DFT results

r2SCAN gives Si4GeCSn2 (space group #6) a formation enthalpy of 0.4 eV per atom.
r2SCAN predicts that orthorhombic antiperovskite Sr3SiO has a formation enthalpy of -1.5 eV per atom.